DFT results

compound & space group & case & functional & density of states within about 0.2 eV of the Fermi energy [states/eV per atom] \\
\hline
AuCd$_{3}$ & Pm-3m, cubic & +1.6% equibiaxial strain in (001), other strain components zero & vdW-DF-cx & 0.303 \\